DFT results

When the band of the Si-O stretch of OH bonded to Hf and Si (one mode per cell) at the reacting site after the step O-H* + O-Hf(OMe)3* → (O)2Hf(OMe)2* + MeOH (earlier: Hf(OMe)4 monomer binds at O-H and loses OMe as MeOH) on amorphous SiO2 with 4.1 OH per nm² (1.5 nm² cell) is calculated with rev-vdW-DF2 (remark: such values missed their lab check in r2SCAN+rVV10; one small patch, and a learned potential made the glass; the product may have lower forms), the harmonic frequency is 796 cm-1.

We ran DFT (PBEsol) on the band of the torsion of OH bonded to Hf (mixed with the motion of the slab's own bonds; one mode per cell) at the reacting site before the step O-H* + SiCl4 → O-SiCl3* + HCl on hydroxylated monoclinic HfO2(-111), with 2.3 terminal OH and 2.3 bridging OH per nm² (1.3 nm² cell) (remark: such values missed their lab check in r2SCAN+rVV10; less sure, as it couples to atoms that were held) and found that its harmonic frequency is 553 cm-1.

When the band of the bend of CH bonded to two C and Hf (mixed with the C-C stretch of CH bonded to two C and Hf; C-C stretch of CH3 bonded to C; the highest in wavenumber of 5 such; one mode per cell) at the reacting site after the step N-H* + Hf(MeCp)2Me(OMe) → N-Hf(MeCp)2(OMe)* + CH4 on β-Si3N4(0001) with 6.0 NH2 and 6.0 NH per nm² (1.5 nm² cell) is calculated with r²SCAN+rVV10 (remark: such values missed their lab check in r2SCAN+rVV10; the product may have lower forms), the harmonic frequency is 1534 cm-1 and the vibrational wavenumber in the harmonic approximation with hydrogen exchanged for deuterium is 1490 cm-1.

We ran DFT (PBEsol) on the band of the bend of OH bonded to Si (mixed with the Si-O stretch of OH bonded to Si; motion of the slab's own bonds; one mode per cell) on Si₀.₅Ge₀.₅(100) with OH on the Si atom and H on the Ge atom of every dimer, alternating sides along the row (1.2 nm² per periodic cell) (remark: one random arrangement of the alloy) and found that its harmonic frequency is 859 cm-1.